DFT results

Compound, Symmetry, Case, Method, Remark, Hole mass (harmonic mean over directions) [m_e]
GeSi2N4, "P21/m, No. 11", at 5 GPa, GFN1-xTB (tight binding), -, 2.079
lutetium gallium aluminum oxide (LuGaAl2O6), "R3, No. 146", +2.4% biaxial strain in the (10-10) plane, LAK, doubtful, 2.721
SrSc2B2O7, "R32, No. 155", on the lattice of BaSc2B2O7, GGA-PBE, doubtful, 5.634
ordered W0.5Mo0.5S0.25Se1.75, "P3m1, No. 156", -, PBE+D3(BJ), -, 1.067